Calculated properties

Formula, Functional, Result
WS2 doped with carbon to 10^17 atoms/cm³ and grown at a temperature of 900 °C (anion share 1), VASP (PBEsol with hybrid band edges), log10 p (cm^-3) 8.116; supersaturation Δμ 1.07 eV
SnS doped to 10^19 cm⁻³ with lithium and grown at 450 °C with the anion chemical potential a fraction 1 of the way from the anion-poor to the anion-rich limit, VASP (PBEsol with hybrid band edges), log10 p (cm^-3) 19.22; base-10 logarithm of the compensating charge per cubic centimeter 13.32; log₁₀ of the solubility C_sol in cm⁻³ 19.88; supersaturation Δμ -0.241 eV
"CuGaO2, doped with 10^20.4 cm⁻³ Mg, grown at 670 °C with anion share 0.4 and copper share 1", our DFT code (r2SCAN), log10 p (cm^-3) 19.03; log₁₀ of the solubility C_sol in cm⁻³ 21.48; supersaturation Δμ -0.512 eV
"GaAs with 45% GaP, doped with 10^18.18 cm⁻³ Mg, grown at 1000 °C with anion share 0.5", HSE (33% exact exchange) defect energies in mass action, log10 p (cm^-3) 18.10; base-10 logarithm of the compensating charge per cubic centimeter 13.77; log₁₀ of the solubility C_sol in cm⁻³ 18.86; supersaturation Δμ -0.347 eV